Simulation summary

We ran PBE0-D3(BJ) on the gas-phase reaction BHCl2 → BHCl + Cl (remark: not checked against measurements) and found that its bond dissociation enthalpy at 298 K is 504.6 kJ/mol and its reaction entropy at 298 K and 1 bar is 137 J/(mol K).